DFT-r2SCAN run on GdGaGe (gadolinium gallium germanide) in No. 187 finished: magnetic moment = 2.4 μB/atom
RPBE run on Mn2BiBr (manganese bismuth bromide) in No. 156, lattice parameters set to Mn2BiCl values finished: magnetic moment = 0.0 μB/atom
DFT-PBE run on ordered MnSe0.5Te0.5 in No. 21, uniaxial [001] strain of +2% finished: magnetic moment = 0.0 μB/atom
DFT (LDA) run on Mn6NaZnN2 in P4/mmm finished: magnetic moment = 0.9 μB/atom
DFT-PBE run on LuCo3Pt2Sb (lutetium cobalt platinum antimonide) in No. 166 finished: magnetic moment = 0.0 μB/atom
DFT-PBE run on Bi2MnFeO6 (bismuth manganese iron oxide) in No. 146 finished: magnetic moment = 0.1 μB/atom
DFT-PBEsol run on MnCoNi6 in P4/mmm finished: magnetic moment = 1.1 μB/atom
DFT (LDA) run on CuFeP (copper iron phosphide) in No. 189 finished: magnetic moment = 0.6 μB/atom
DFT-PBE run on orthorhombic VCrO4, -1.5% [001] uniaxial strain, lateral dimensions fixed finished: magnetic moment = 0.5 μB/atom
DFT-PBE run on CrTaS4 (chromium tantalum sulfide), nanosheet (remark: not the ground state) finished: magnetic moment = 0.5 μB/atom
DFT-r2SCAN run on PtVS2Se2 in No. 156 finished: magnetic moment = 0.2 μB/atom
PBE+U run on Mg8FeCoO10 (magnesium iron cobalt oxide) in No. 8 finished: magnetic moment = 0.3 μB/atom